| Compound | Space group | Functional | Equilibrium crystal shape (ECS) elongation | Flatness of the equilibrium crystal shape | Percentage of total facet area from the dominant form in the equilibrium morphology [%] | Area-weighted mean surface energy from the Wulff construction [J m⁻²] | Formation energy ΔE_f for a 5 nm crystallite [eV/atom] |
|---|---|---|---|---|---|---|---|
| Ti₃Te₄ | C2/m, monoclinic | r²SCAN+rVV10 | 1.03 | 1.7 | 45 | 0.562 | -0.751 |